Computed values

We ran HSE06 on B replacing Al or Ga at the interface of AlN grown on GaN(0001) (2.85×10¹⁴ per cm²) and found that its ΔE_seg (GaN bulk → interface) is 0.00 eV, its ΔE_seg (AlN bulk → interface) is -0.12 eV and its E(dopant in AlN) − E(dopant in GaN) is 0.11 eV. We ran HSE06 on F_i at the Er3Si5(11-21)/Si(001) interface (1.69×10¹⁴ per cm²) (remark: a lone dopant may differ; an idealized interface; the same calculation in r2SCAN failed its lab check) and found that its impurity energy at the interface relative to the Si interior is -2.68 eV, its ΔE_seg (Er3Si5 bulk → interface) is -0.71 eV and its partition energy in Er3Si5 relative to Si is -1.97 eV. We ran r²SCAN on the Ge/Si(111) heterostructure with an interfacial Ge or Si atom replaced by In (1.95×10¹⁴ per cm²) and found that its impurity energy at the interface relative to the Si interior is -0.42 eV, its impurity energy at the interface relative to the Ge interior is 0.05 eV and its solute energy difference (germanium interior minus silicon interior) is -0.47 eV. When NiSi2(001)/Si(001) interface with S substituted for Si (1.69×10¹⁴ per cm²) is calculated with HSE06 (remark: a lone dopant may differ; an idealized interface; the same calculation in r2SCAN failed its lab check), the impurity energy at the interface relative to the Si interior is -0.83 eV, the ΔE_seg (NiSi2 bulk → interface) is -0.69 eV, the partition energy in NiSi2 relative to Si is -0.14 eV and the n-type SBH modulation by the interfacial dopant, relative to the undoped contact is 0.00 eV. When S in place of Si at the interface of SiO2 on Si(001), graded model (0.42×10¹⁴ per cm²) is calculated with r²SCAN (remark: another sort of site lies lower; an idealized interface; this method failed its lab check), the impurity energy at the interface relative to the Si interior is -0.44 eV and the electron potential energy step due to the dopant, SiO2 side minus Si side is 0.00 eV. We ran HSE06 on Zr in place of Ti at the interface of C54-TiSi2(311) on Si(111) (1.3×10¹⁴ per cm²) (remark: the contact is strongly strained; an idealized interface; the same calculation in r2SCAN failed its lab check) and found that its segregation energy from bulk C54-TiSi2 is -0.19 eV. When selenium replacing silicon at the interface between WSi2(110) and Si(001) (0.56×10¹⁴ per cm²) is calculated with r²SCAN (remark: the reference site may not be converged; an idealized interface; this method failed its lab check), the impurity energy at the interface relative to the Si interior is -2.05 eV and the ΔE_seg (WSi2 bulk → interface) is -2.84 eV. When Sb impurity on the Si site at the interface between C54-phase TiSi2(311) and Si(111) (1.3×10¹⁴ per cm²) is calculated with r²SCAN (remark: the contact is strongly strained; the reference site may not be converged; an idealized interface; this method failed its lab check), the impurity energy at the interface relative to the Si interior is -0.86 eV, the segregation energy from bulk C54-TiSi2 is -0.51 eV and the ΔE(Si → C54-TiSi2) for the dopant, bulk to bulk is -0.35 eV. When substitutional Te at the SiO2/Si(001) interface, Si site, rough interface model (1.69×10¹⁴ per cm²) is calculated with HSE06 (remark: a lone dopant may differ; an idealized interface; this method failed its lab check), the impurity energy at the interface relative to the Si interior is -1.30 eV and the electron potential energy step due to the dopant, SiO2 side minus Si side is 0.12 eV. We ran HSE06 on substitutional Bi on the Si site at the type-B CoSi2/Si(111) interface (1.95×10¹⁴ per cm²) (remark: the contact is strongly strained; an idealized interface; the same calculation in r2SCAN failed its lab check) and found that its impurity energy at the interface relative to the Si interior is -0.97 eV, its ΔE_seg (CoSi2 bulk → interface) is -1.91 eV and its partition energy in CoSi2 relative to Si is 0.93 eV. When Bi_Si at the C49-TiSi2(131)/Si(111) interface (0.65×10¹⁴ per cm²) is calculated with r²SCAN (remark: the reference site may not be converged; an idealized interface; this method failed its lab check), the impurity energy at the interface relative to the Si interior is -1.09 eV and the interface segregation energy relative to bulk C49-TiSi2 is -2.37 eV. When La in place of Si at the interface of SiO2 on Si(001), abrupt model (1.69×10¹⁴ per cm²) is calculated with HSE06 (remark: a lone dopant may differ; an idealized interface; this method failed its lab check), the impurity energy at the interface relative to the Si interior is -2.24 eV. We ran HSE06 on Ga-site Mg at the interface of HfN(111) with GaN(0001) (2.85×10¹⁴ per cm²) (remark: another sort of site lies lower; the reference site may not be converged; a lone dopant may differ; an idealized interface; the same calculation in r2SCAN failed its lab check on Si and Ge) and found that its ΔE_seg (GaN bulk → interface) is -1.60 eV. We ran HSE06 on substitutional Bi on Ge or Si sites at the Si0.5Ge0.5/Ge(001) interface (1.55×10¹⁴ per cm²) (remark: the alloy is an ordered stand-in) and found that its impurity energy at the interface relative to the Ge interior is -0.08 eV, its ΔE_seg (Si0.5Ge0.5 bulk → interface) is 0.03 eV and its partition energy in Si0.5Ge0.5 relative to Ge is -0.11 eV. When Zn substituting for Al, Ga or In at the In0.5Al0.5As/In0.5Ga0.5As(001) interface (1.44×10¹⁴ per cm²) is calculated with r²SCAN, the ΔE_seg (In0.5Ga0.5As bulk → interface) is 0.03 eV, the ΔE_seg (In0.5Al0.5As bulk → interface) is -0.15 eV and the E(dopant in In0.5Al0.5As) − E(dopant in In0.5Ga0.5As) is 0.18 eV. We ran HSE06 on Ge substituting for Ga at the Al(001)/GaAs(001) interface, As-terminated (1.56×10¹⁴ per cm²) (remark: the reference site may not be converged; an idealized interface; the same calculation in r2SCAN failed its lab check on Si and Ge) and found that its ΔE_seg (GaAs bulk → interface) is -0.70 eV. When Bi in place of As or P at the interface of In0.5Ga0.5P on GaAs(001) (0.78×10¹⁴ per cm²) is calculated with r²SCAN, the ΔE_seg (GaAs bulk → interface) is -0.01 eV, the ΔE_seg (In0.5Ga0.5P bulk → interface) is -0.11 eV and the shift of the VBO and CBO (In0.5Ga0.5P − GaAs) is 0.00 eV. When Si(001)/SiO2 interface with roughness and interstitial Cl (1.69×10¹⁴ per cm²) is calculated with HSE06 (remark: another sort of site lies lower; a lone dopant may differ; an idealized interface; this method failed its lab check), the impurity energy at the interface relative to the Si interior is -2.41 eV and the electron potential energy step due to the dopant, SiO2 side minus Si side is -0.35 eV. We ran r²SCAN on O as an interstitial at the interface of GaAs on Ge(001) (1.55×10¹⁴ per cm²) (remark: a nearly equal site gives another shift) and found that its impurity energy at the interface relative to the Ge interior is -0.10 eV, its ΔE_seg (GaAs bulk → interface) is -0.56 eV, its partition energy in GaAs relative to Ge is 0.46 eV and its shift in band alignment of GaAs with respect to germanium is 0.07 eV. When N_C at the Ti3SiC2(0001)/4H-SiC(0001) interface (0.76×10¹⁴ per cm²) is calculated with r²SCAN (remark: the reference site may not be converged; an idealized interface; this method failed its lab check on Si and Ge), the segregation energy from bulk 4H-SiC is -1.92 eV and the ΔE_seg (Ti3SiC2 bulk → interface) is -0.06 eV. We ran HSE06 on substitutional Sn on Ge or Si sites at the Si0.5Ge0.5/Si(111) interface (1.95×10¹⁴ per cm²) (remark: the alloy is an ordered stand-in) and found that its impurity energy at the interface relative to the Si interior is -0.04 eV, its ΔE_seg (Si0.5Ge0.5 bulk → interface) is -0.05 eV, its partition energy in Si0.5Ge0.5 relative to Si is 0.01 eV and its shift in band alignment of Si0.5Ge0.5 with respect to silicon is 0.00 eV. We ran HSE06 on Ga in place of Ge or Si at the interface of Ge on Si0.25Ge0.75(001) (1.59×10¹⁴ per cm²) (remark: the alloy is an ordered stand-in) and found that its ΔE_seg (Si0.25Ge0.75 bulk → interface) is -0.10 eV, its impurity energy at the interface relative to the Ge interior is 0.04 eV and its energy of transfer from bulk Si0.25Ge0.75 to bulk germanium is -0.14 eV. We ran HSE06 on Pt in place of Ti at the interface of TiSi(010) on Si(110) (1.59×10¹⁴ per cm²) (remark: another sort of site lies lower; a nearly equal site gives another shift; the contact is strongly strained; an idealized interface; the same calculation in r2SCAN failed its lab check) and found that its ΔE_seg (TiSi bulk → interface) is -0.95 eV. We ran r²SCAN on CoSi2(110)/Si(110) interface with C substituted for Si (1.59×10¹⁴ per cm²) (remark: another sort of site lies lower; the contact is strongly strained; a lone dopant may differ; an idealized interface; this method failed its lab check) and found that its impurity energy at the interface relative to the Si interior is -0.21 eV, its ΔE_seg (CoSi2 bulk → interface) is -2.18 eV and its partition energy in CoSi2 relative to Si is 1.97 eV. We ran r²SCAN on Pt in place of Ni at the interface of NiGe(010) on Ge(001) (0.78×10¹⁴ per cm²) (remark: an idealized interface; this method failed its lab check) and found that its ΔE_seg (NiGe bulk → interface) is -0.32 eV. When bismuth replacing silicon at the interface between MoSi2(110) and Si(001) (1.12×10¹⁴ per cm²) is calculated with HSE06 (remark: a nearly equal site gives another shift; the reference site may not be converged; an idealized interface; the same calculation in r2SCAN failed its lab check), the impurity energy at the interface relative to the Si interior is -1.04 eV, the ΔE_seg (MoSi2 bulk → interface) is -3.26 eV and the partition energy in MoSi2 relative to Si is 2.22 eV. We ran HSE06 on substitutional N on Ge or Si sites at the Si0.5Ge0.5/Ge(001) interface (1.55×10¹⁴ per cm²) (remark: another sort of site lies lower; the alloy is an ordered stand-in) and found that its impurity energy at the interface relative to the Ge interior is -0.50 eV. We ran HSE06 on an interstitial sodium impurity at the film-substrate interface of GaP on Si(001) (1.69×10¹⁴ per cm²) and found that its impurity energy at the interface relative to the Si interior is 0.01 eV, its ΔE_seg (GaP bulk → interface) is -0.24 eV and its partition energy in GaP relative to Si is 0.25 eV. We ran r²SCAN on O_i at the TiSi(111)/Si(001) interface (1.12×10¹⁴ per cm²) (remark: another sort of site lies lower; an idealized interface; this method failed its lab check) and found that its impurity energy at the interface relative to the Si interior is -0.79 eV, its ΔE_seg (TiSi bulk → interface) is -1.99 eV, its partition energy in TiSi relative to Si is 1.20 eV and its n-type SBH modulation by the interfacial dopant, relative to the undoped contact is 0.01 eV. When Ga in place of Si at the interface of TiSi(111) on Si(001) (0.56×10¹⁴ per cm²) is calculated with r²SCAN (remark: the reference site may not be converged; an idealized interface; this method failed its lab check), the impurity energy at the interface relative to the Si interior is -0.88 eV and the ΔE_seg (TiSi bulk → interface) is -0.70 eV. When O in place of N at the interface of TiN(111) on GaN(10-10) (3.03×10¹⁴ per cm²) is calculated with HSE06 (remark: the contact is strongly strained; the reference site may not be converged; a lone dopant may differ; an idealized interface; the same calculation in r2SCAN failed its lab check on Si and Ge), the ΔE_seg (GaN bulk → interface) is -2.81 eV, the ΔE_seg (TiN bulk → interface) is -1.71 eV and the E(dopant in TiN) − E(dopant in GaN) is -1.10 eV. When substitutional W on the Ti site at the TiC(111)/4H-SiC(000-1) interface (0.76×10¹⁴ per cm²) is calculated with r²SCAN (remark: an idealized interface; this method failed its lab check on Si and Ge), the ΔE_seg (TiC bulk → interface) is 0.39 eV and the n-type SBH modulation by the interfacial dopant, relative to the undoped contact is 0.04 eV.